LAK run on La2GaSn2Ge in P-6m2 (remark: doubtful: it includes the strain energy of another functional's geometry) finished: formation energy from the elements = -0.56 eV atom⁻¹
GGA-PBEsol run on NiAg3 in Pmmm finished: formation energy from the elements = 0.17 eV atom⁻¹